Computed values

Nb4CaBaO12 (space group P4/mmm) | r²SCAN (remark: has imaginary modes) | softest phonon mode frequency (negative if unstable) -198 cm⁻¹ | upper limit of the phonon spectrum 932 cm⁻¹
Ba4Sb2SiSe11 (space group Cmc21) | r2SCAN+rVV10 (remark: has imaginary modes) | softest phonon mode frequency (negative if unstable) -12 cm⁻¹ | upper limit of the phonon spectrum 451 cm⁻¹ | zone-center wavenumber νLO of the highest longitudinal mode 451 cm⁻¹
Ba2CaGa2O6 (space group I4/mmm) | r²SCAN (remark: has imaginary modes) | softest phonon mode frequency (negative if unstable) -80 cm⁻¹ | upper limit of the phonon spectrum 658 cm⁻¹ | zone-center wavenumber νLO of the highest longitudinal mode 604 cm⁻¹
GaPt3 (space group I4/mcm) | r²SCAN (remark: has imaginary modes) | softest phonon mode frequency (negative if unstable) -30 cm⁻¹ | upper limit of the phonon spectrum 226 cm⁻¹
Mo3Te4Se2 (space group P3m1) | r2SCAN+rVV10 (remark: has imaginary modes) | softest phonon mode frequency (negative if unstable) -9 cm⁻¹ | upper limit of the phonon spectrum 337 cm⁻¹
Cr2Ag3O8 (space group Cmce) | r²SCAN (remark: has imaginary modes) | softest phonon mode frequency (negative if unstable) -46 cm⁻¹
In2Sr2BaO6 (space group I4mm) | r²SCAN (remark: has imaginary modes) | softest phonon mode frequency (negative if unstable) -95 cm⁻¹ | upper limit of the phonon spectrum 699 cm⁻¹ | zone-center wavenumber νLO of the highest longitudinal mode 660 cm⁻¹
BaNiO3-type ZrBaSe3 | r2SCAN+rVV10 (remark: has imaginary modes) | softest phonon mode frequency (negative if unstable) -41 cm⁻¹
CdSbO2F (space group P21/m) | r2SCAN+rVV10 (remark: has imaginary modes) | softest phonon mode frequency (negative if unstable) -32 cm⁻¹ | upper limit of the phonon spectrum 685 cm⁻¹ | zone-center wavenumber νLO of the highest longitudinal mode 679 cm⁻¹
vacancy-ordered double perovskite TiK2Cl6 | r2SCAN+rVV10 (remark: has imaginary modes) | softest phonon mode frequency (negative if unstable) -25 cm⁻¹ | upper limit of the phonon spectrum 402 cm⁻¹ | zone-center wavenumber νLO of the highest longitudinal mode 399 cm⁻¹
Pd2InF8 (space group C2/m) | r2SCAN+rVV10 (remark: has imaginary modes) | softest phonon mode frequency (negative if unstable) -118 cm⁻¹
Tl4FrCl5 (space group Immm) | r2SCAN+rVV10 (remark: has imaginary modes) | softest phonon mode frequency (negative if unstable) -28 cm⁻¹ | upper limit of the phonon spectrum 189 cm⁻¹ | zone-center wavenumber νLO of the highest longitudinal mode 189 cm⁻¹